hybrid DFT (HSE06) gives Mg_Se^{0} (next to 1 Mg and 3 Zn) in Zn3Mg3S4Se2 [Cm] (36-atom host supercell, chemical potentials taken from the elemental phases) an energy of formation of 4.78 eV. DFT (PBEsol) gives O_i^{0} in SnZr4PN2 [P-6m2] (32-atom host supercell, chemical potentials taken from the elemental phases) an energy of formation of -2.38 eV. hybrid DFT (HSE06) gives a neutral Mg vacancy in Mg2CoAl3 [P63/mmc] (36-atom cell, from the pure elements) (remark: doubtful: it includes the strain energy of another functional's geometry) an energy of formation of 1.81 eV. DFT (r2SCAN) predicts that Ir_Li^{0} in IrLi6KO6 [R-3m] (28-atom host supercell, chemical potentials taken from the elemental phases) has an energy of formation of 5.03 eV. DFT (LDA) gives Ta_In^{0} in indium tantalate [Pnc2] (24-atom host supercell, chemical potentials taken from the elemental phases) (remark: doubtful: it includes the strain energy of another functional's geometry) an energy of formation of -0.98 eV. MS0 predicts that V_In^{0} (site 1 of 4) in In6N5As [Cm] (36-atom host supercell, chemical potentials taken from the elemental phases) (remark: doubtful: it includes the strain energy of another functional's geometry) has an energy of formation of 2.18 eV. DFT (r2SCAN) gives V_Se^{0} (site 1 of 2) in Sc4GeSe3 [I4/mmm] (32-atom host supercell, chemical potentials taken from the elemental phases) an energy of formation of 4.24 eV. vdW-DF3-opt1 gives a neutral vanadium-on-Nb antisite defect in V4NbTi [F-43m] (24-atom host supercell, chemical potentials taken from the elemental phases) (remark: doubtful: it includes the strain energy of another functional's geometry) an energy of formation of 0.63 eV. MS-PBEl predicts that a neutral N interstitial in Ca3Ag2Al9 [C2/m] (28-atom cell, from the pure elements) (remark: doubtful: it includes the strain energy of another functional's geometry) has an energy of formation of -0.62 eV. PET-OMAD-S (machine-learned potential) gives V_Ca^{0} (20-fold site) in Zn8PtCa3 [R-3m] (48-atom host supercell, chemical potentials taken from the elemental phases) an energy of formation of 2.26 eV. DFT (PBEsol) predicts that a neutral Cu vacancy (site 2 of 4) in AgCu8In3 [Cm] (36-atom cell, from the pure elements) has an energy of formation of 0.97 eV. hybrid DFT (HSE06) gives Ni_Ge^{0} (site 2 of 3) in NiSrGe2 [P2/m] (32-atom host supercell, chemical potentials taken from the elemental phases) (remark: doubtful: it includes the strain energy of another functional's geometry) an energy of formation of 0.88 eV.